Simulation summary

In2Ga2AlAs5 in #119; PBEsol; average volume per atom 25 A^3/atom
TaNb2W2V in #65; PBEsol; near-Fermi-level density of states (DOS, window half-width ≈ 0.2 eV) 1.022 states/eV per atom; Hill shear modulus 67.54 GPa; Hill Young's modulus EH 184.4 GPa; ħω_p (directional average) 7.355 eV; (ρλ)_avg over directions 5.866 10⁻¹⁶ Ω m²; polycrystalline Poisson's ratio ν (Hill average) 0.365
MgPb2Sn2Te5 in Imm2; MACE-MPA-0 (machine-learned potential) (remark: without LO-TO splitting); highest-frequency Γ mode without LO–TO splitting 177 cm^-1
CsScCdBr6 in P312; HSE06; C33 13.22 GPa; C44 4.48 GPa; polycrystalline Poisson's ratio ν (Hill average) 0.327; longitudinal sound velocity vl (polycrystalline) 2.328 km s⁻¹; transverse sound velocity vt of the polycrystalline aggregate 1.181 km s⁻¹; Debye temperature from elastic constants 115.6 K